compound; symmetry; system; functional; remark; result
wurtzite CdS; P6₃mc, no. 186; Cl_S, at the allowed chemical potentials that minimize its formation energy; r2SCAN+rVV10 with HSE06 band edges; further charges may be stable; formation energy with Fermi level in mid gap -0.17 eV
α-P₃N₅; C2/c, no. 15; N_P + P_N antisite pair, charge: 0; r2SCAN; ends as another defect, in which an exchanged atom lies far from the site that it was given; energy to exchange two nearby atoms 7.48 eV
wurtzite BeO; -; Beᵢ, at the allowed chemical potentials that minimize its formation energy; r2SCAN with HSE06 band edges; further charges may be stable; formation energy with Fermi level in mid gap 4.67 eV
PbₓIr₁₋ₓO₂ (x = 0.25); P4₂/mnm, no. 136; statistically disordered mixed crystal; r2SCAN; -; "mean nearest neighbour distances (Pb–O) 2.16 Å; mean nearest neighbour distances (Ir–O) 1.99 Å"
zinc-blende InP; F-43m; In on P's site; r2SCAN+rVV10 with HSE06 band edges; -; emission width at 300 K (electron capture at charge +1) 0.28 eV
orthorhombic MnFeCo₆; Amm2, no. 38; (1 0 0) slab, FeCo₃-terminated, with MnCo₃ beneath and, on the other side, MnCo₃-terminated, with FeCo₃ beneath; r2SCAN; -; "mean surface energy 2.44 J/m²; mean tensile surface stress averaged over directions 2.0 N/m"
orthorhombic Ti₃SiC; Cmcm, no. 63; (1 3 0) slab, Si-terminated, with Ti beneath; r2SCAN; -; surface energy 2.04 J/m2
orthorhombic Ba₂Al₆O₁₁; Pnnm, no. 58; (0 1 0) slab, terminated by 2 Al, with O beneath, from the bulk band edges; r2SCAN; -; electron affinity 1.75 eV
cubic Be₂C; Fm3̄m, no. 225; Al_Be, at the allowed chemical potentials that minimize its formation energy; r2SCAN with HSE06 band edges; -; formation energy with Fermi level in mid gap 1.58 eV
tetragonal Be₅Te₃Se₂; I4̄m2, no. 119; F_Te, 4f position, fractional coordinates 0, 0.5, 0.64; r2SCAN with HSE06 band edges; -; "zero phonon line (hole capture at charge 0) 1.78 eV; relaxation energy (hole capture at charge 0) 0.64 eV; mean phonon energy (hole capture at charge 0) 40 meV; lower bound on the Huang Rhys factor (hole capture at charge 0) 16.2; classical barrier to nonradiative capture (hole capture at charge 0) 0.51 eV; emission peak if radiative (hole capture at charge 0) 1.14 eV"
beta-BiF₃; -; (0 0 1) slab, terminated by 2 F, with F beneath, from the bulk band edges; HSE06; -; ionization potential 8.19 eV
cubic Sc₆Al₂O; Fm3̄m, no. 225; (1 1 0) slab, terminated by half a layer of Sc, with Sc₂Al₂O beneath; r2SCAN; -; outer atoms move out from slab middle (Sc) -0.10 Å
γ-InSe; R3m, no. 160; V_Se, 3a site, fractional coordinates 0, 0, 0.49, growth limit where the defect forms most readily; r2SCAN+rVV10 with HSE06 band edges; -; formation energy with Fermi level in mid gap 1.26 eV
monoclinic Hg₂SnS₂Br₂; P2₁/c, no. 14; (1 0 0) slab, Br-terminated, with Hg beneath; r2SCAN+rVV10; -; surface energy 0.30 J/m2
tetragonal MgMnGe; P4/nmm, no. 129; V_Ge×, Ge-rich regime; r2SCAN; -; "unrelaxed formation energy 2.44 eV; change of net moment 0.0 μB"
tetragonal K₂NaNiF₆; I4/mmm, no. 139; (1 0 1) slab, terminated by half a layer of Na, with K beneath, from the bulk band edges; r2SCAN+U; -; ionization potential 5.38 eV